Computed values

amorphous Ga-Zn-O with Ga:Zn = 1:2, Zn atom (bonded to 4 O at 1.84 to 2.24 Å), pristine, quenched model 7 / r²SCAN with semicore states (remark: such values missed their lab check; a learned potential made the glass) / QCC C_Q for Zn-67 42.6 MHz